First-principles data

With HISS, we obtain for a v_In[0] center (10-fold site) in Au2AgIn2 in Pmmn (calculated in a cell of 30 atoms) a near-Fermi-level density of states (DOS, window half-width ≈ 0.4 eV) of 0.285 states/eV per atom.

Calculations on ScPdSn in P-62c with rMS-RPBEl (remark: doubtful) yield a near-Fermi-level density of states (DOS, window half-width ≈ 0.4 eV) of 0.398 states/eV per atom.

With HSE06, we obtain for a v_Si[0] center (site 2 of 5) in Sn3Si5C3Ge5 in Pm (calculated in a cell of 32 atoms) a near-Fermi-level density of states (DOS, window half-width ≈ 0.4 eV) of 0.126 states/eV per atom.

Calculations on a Pt_Ni center (next to 12 Ni) in CrNi3 in P4/mmm (1/27 substitution) with PBEsol yield a near-Fermi-level density of states (DOS, window half-width ≈ 0.4 eV) of 1.434 states/eV per atom.

With HSE06, we obtain for Sb substituting for Sn (next to 4 Ge) in Sn2Si4CGe5 in R3 (25% Sb) a near-Fermi-level density of states (DOS, window half-width ≈ 0.4 eV) of 0.213 states/eV per atom.

Calculations on an Al_Ni center in NbNi2Si2 in I4/mmm (1/10 substitution) with vdW-DF-cx yield a near-Fermi-level density of states (DOS, window half-width ≈ 0.4 eV) of 0.432 states/eV per atom.

With r2SCAN, we obtain for a Ta_Sc center (next to 6 S) in Sc3GeS2 in P-3m1 (dopant: Ta, 16.7%) a near-Fermi-level density of states (DOS, window half-width ≈ 0.4 eV) of 0.426 states/eV per atom.

With r2SCAN+rVV10, we obtain for a Cr_i[0] center in MnCr2GeSe6 in R3 (calculated in a cell of 30 atoms) a near-Fermi-level density of states (DOS, window half-width ≈ 0.4 eV) of 0.266 states/eV per atom, a spin polarization near the Fermi level of 54.29 %, a net spin magnetic moment per cell of 33.76 μ_B and a highest spin magnetic moment among all atomic sites of 4.296 μ_B.

Calculations on a v_Zn[0] center (site 1 of 2) in CaAu6Zn6 in C2/m (calculated in a cell of 26 atoms) with LDA yield a near-Fermi-level density of states (DOS, window half-width ≈ 0.4 eV) of 0.299 states/eV per atom.

Calculations on PtPd5As in P4/mmm with rev-vdW-DF2 yield a near-Fermi-level density of states (DOS, window half-width ≈ 0.4 eV) of 0.864 states/eV per atom.

With r2SCAN, we obtain for a Sc_Hf center (site 2 of 2) in SrHf3As4 in P63/mmc (1/18 substitution) a near-Fermi-level density of states (DOS, window half-width ≈ 0.4 eV) of 0.312 states/eV per atom.

Calculations on a v_Ta[0] center in PdTa2Te6 in C2/m (calculated in a cell of 27 atoms) with rVV10 yield a near-Fermi-level density of states (DOS, window half-width ≈ 0.4 eV) of 0.479 states/eV per atom.

Calculations on a Ga_Al center in TaCu2Al in P4mm (1/8 substitution) with PBEsol yield a near-Fermi-level density of states (DOS, window half-width ≈ 0.4 eV) of 0.380 states/eV per atom.

Calculations on a neutral H interstitial in PtAuGa2 in P-3m1 (36-atom cell) with HISS yield a near-Fermi-level density of states (DOS, window half-width ≈ 0.4 eV) of 0.281 states/eV per atom.

With HSE12, we obtain for Pd4AuIn3 in P4/mmm a near-Fermi-level density of states (DOS, window half-width ≈ 0.4 eV) of 0.283 states/eV per atom.

With SOGGA, we obtain for Au2SeSO8 in P-4 (remark: doubtful: the average over energy may be far from the value at the Fermi level itself, and can even change the other way) a near-Fermi-level density of states (DOS, window half-width ≈ 0.4 eV) of 0.441 states/eV per atom.